Simulation summary

crystal & case & theory & remark & result \\
\hline
amorphous ZrO2 & W on Zr's site, mean over sites & r2SCAN & the same calculation in HSE06 failed its lab check; a learned potential made the glass & (1+/2+) CTL above the VBM 2.39 eV; (0/1+) CTL above the VBM 2.94 eV; (1-/0) CTL above the VBM 3.49 eV \\
amorphous Ge$_{23}$Si$_5$Te$_{62}$Se$_{10}$ & - & r2SCAN & a learned potential made the glass & static dielectric constant 20.165 \\